heavily doped ZnTe (F-43m) with 3.12% substitution of Te by Br ([Br] = 5.6×10²⁰ cm⁻³), periodically arranged neutral impurities, cell dimensions from r2SCAN+rVV10 for the undoped crystal, no spin-orbit interaction
functional: r²SCAN
remark: not checked against measurements
energy separation of the L valley from the lowest conduction band minimum in the undoped crystal: 0.355 eV
change from undoped to doped in the band-edge-referenced energy of the L conduction valley: 0.169 eV

heavily doped GaP (F-43m) with 1.56% substitution of Ga by Sn ([Sn] = 3.9×10²⁰ cm⁻³), neutral dopants in a periodic supercell, undoped r2SCAN lattice parameters, without SOC
functional: LAK on r²SCAN geometries
remark: not checked against measurements
energy separation of the L valley from the lowest conduction band minimum in the undoped crystal: 0.229 eV
change from undoped to doped in the band-edge-referenced energy of the L conduction valley: 0.001 eV
energy of the Γ valley above the CBM (undoped): 0.660 eV
doping-induced shift of the Γ valley relative to the conduction band edge: 0.060 eV